First-principles data

| Compound | Space group | Method | Density ρ [g/cm^3] | Signed distance to the hull of all other phases (positive above) [meV per atom] |
|---|---|---|---|---|
| NdZnSbO | P4/nmm | HSE06 | 6.91 | -54 |